Within the study of a defect (r2SCAN, against HSE06's band edges), interstitial H in Pb2O(SO4) in C2/m is found to have a defect formation energy (DFE) with EF at the center of the band gap, under defect-favoring growth conditions of 0.73 eV. Within golden rule with model ε(q) on k·p from HSE with spin-orbit coupling, exact exchange interpolated by composition, InAs at +1.7% strain is found to have a log₁₀ Cp (direct Auger) of -25.93 cm⁶/s. Ac₂OsSiAs in P4/nmm was studied in r²SCAN, where its formation energy per atom equals -1.05 eV/atom. CsAlTiO₄ in F-43m was studied in r²SCAN, where its cell volume per atom equals 19.7 Å^3/atom. Si: silicon with 3 B and 1 Ga added, and 3 Si removed, structure 69a0db was studied in our DFT code (PBEsol), where its relative energy (starting structure = 0) equals 0.32 eV. Within VASP (PBEsol), Si, doped with 10^18 cm⁻³ Ga, grown at 1000 °C (remark: an upper limit) is found to have a log10 of the compensating charge density in e/cm³ of 12. Experiment gives LaRh (Cmcm) a formation enthalpy of -113 kJ/mol, or -0.584 eV/atom (298 K, high temperature calorimetry). LaRh in Cmcm was studied in r²SCAN, where its formation energy per atom equals -0.77 eV/atom. Within r²SCAN, Pd₆As₂P in C2/m is found to have a cell volume per atom of 15.8 Å^3/atom. Within PBEsol with the dimer method, Ge knocked out of SiC is found to have an activation energy Ea for return to the lattice site of 0.495 eV. Within r2SCAN+rVV10, the (0001) surface of CsZr3TiN5 in R3m is found to have a surface energy per unit area of 0.24 J m-2. A Hᵢ center in ZrNiCuSi₂ in P4/nmm was studied in r²SCAN, where its single-atom hydrogen binding energy in the host equals -0.73 eV, its ΔV_rel(H_i) equals 2.2 Å^3 and its change in the cell's net magnetic moment due to a single hydrogen interstitial equals 0.00 μB. Within vdW-DF3-opt2, CsAuAs4O6 in P6/mmm is found to have a total magnetic moment per atom of 0.00 μB/atom.